Q: What does SCAN+rVV10 give for Cs2WOBr2Cl3 [No. 42] (remark: doubtful: the average over energy may be far from the value at the Fermi level itself, and can even change the other way)?
A: The density of states within about 0.4 eV of the Fermi level is 0.287 states/eV per atom.

Task: estimate the optB88-vdW result for a (100)-oriented surface of YPd2Ge2 [No. 139] (4.2-Å-thick slab).
Answer: calculated band gap 0.00 eV

Q: What does HSE give for a (100)-oriented surface of Rb2GeClBr3 [No. 71] (5.2-Å-thick slab)?
A: The electron affinity is 2.58 eV.

Q: What does r2SCAN+rVV10 give for a (100)-oriented surface of RuCoNi [No. 107] (10.2-Å-thick slab) (remark: doubtful: it includes the strain energy of another functional's geometry)?
A: The surface energy is 2.77 J/m².

Task: estimate the rev-vdW-DF2 result for HfSn2S6 [No. 12].
Answer: energy of formation -0.88 eV per atom

Q: What does r²SCAN give for Ge substituting for Cr in CrIr3 [Pm-3m] (1 in 8)?
A: The density of states within about 0.4 eV of the Fermi level is 0.685 states/eV per atom, the spin polarisation near the Fermi level is 31.39 % and the largest spin moment on one atom is 2.505 μB.

Task: estimate the GGA-PBEsol result for a (11-20)-oriented surface of CsRbZn2P2 [No. 164] (10.2-Å-thick slab).
Answer: electron affinity 2.24 eV

Q: What does LDA give for an Au_Rh center in Zr6RhSn [No. 200] (on 1 of 4 sublattice sites)?
A: The density of states within about 0.4 eV of the Fermi level is 1.083 states/eV per atom.

Task: estimate the r²SCAN result for Ag substituting for Ti (14-fold site) in Ti [P6/mmm] (1 in 36).
Answer: lattice constant a 4.569 Å, lattice constant c 2.813 Å, mean distance from the doped site to its 14 nearest neighbours 2.981 Å and change in volume per atom -0.375 %

Task: estimate the GGA-PBEsol result for ZnHg3SSeTe2 [No. 42].
Answer: volume 29.0 Å³ per atom

Task: estimate the r2SCAN+D4 result for a N_S center (site 1 of 5) in HgZn6S5Se2 [No. 8] (on 1 of 15 sublattice sites) (remark: doubtful: it includes the strain energy of another functional's geometry).
Answer: substitution energy 3.24 eV

Q: What does GGA-PBEsol give for FrGaS2 [No. 15]?
A: The volume is 31.1 Å³ per atom.

Task: estimate the GGA-PBEsol result for a Ni_Se⁰ center in NiSe2V2O10 [No. 2] (periodic cell with 30 atoms).
Answer: net spin moment of the cell 4 μB and largest spin moment on one atom 1.440 μB

Task: estimate the mBEEF result for Cu substituting for Ni in Ra2IrNiO6 [Fm-3m] (1 in 4) (remark: doubtful: the moment doesn't fit the electron count, so bands are partly filled on this k-mesh).
Answer: net spin moment of the cell 18.84 μB and largest spin moment on one atom 1.713 μB

Q: What does PBEsol+D3(BJ) give for K2MgH4 [No. 139]?
A: The calculated smallest direct gap is 3.670 eV.

Q: What does HSEsol give for IrCo6Ni [No. 187] (remark: doubtful: the run may have ended in a false, metastable or unconverged electronic or spin state)?
A: The density of states within about 0.4 eV of the Fermi level is 0.478 states/eV per atom, the spin polarisation near the Fermi level is -55.78 % and the largest spin moment on one atom is 2.106 μB.